Computed values

Task: estimate the r2SCAN+SOC result for Cu2InBTe2Se2 (P1) (remark: doubtful: it includes the strain energy of another functional's geometry).
Answer: formation energy referenced to the I-4 phases of Cu₂InBSe₄ and Cu₂InBTe₄ 14.88 meV per atom